1. rhodium silicide [Pnma, orthorhombic], Br interstitial migration, at rest Br takes a site of Si and pushes that atom out: r2SCAN (remark: not checked against measurements; the lowest interstitial has a host atom off its site, which may take a high barrier to reach; the small cell strains the interstitial, raising its energy; the small cell strains the saddle, raising its energy; a lower path may have been missed) Em (3D diffusion, without ZPE) 2.38 eV, Em (3D diffusion, with ZPE) 2.38 eV
2. HfB2 [P6/mmm], H migration by the interstitial mechanism: r2SCAN+rVV10 on rescaled r2SCAN geometries (remark: not checked against measurements) Em (3D diffusion, without ZPE) 1.35 eV, migration energy Em for three-dimensional diffusion including r2SCAN ZPE 1.32 eV